Computed values

Ti<sub>2</sub>Pd<sub>2</sub>In(100) surface (space group P4/mbm, no. 127), 14.7 Å thick layer
functional: PBEsol
work function φ: 3.9 eV

HfTi2Te6 (space group P-31m), sheet, 1 layer
functional: r²SCAN+SOC
remark: doubtful
work function φ: 4.9 eV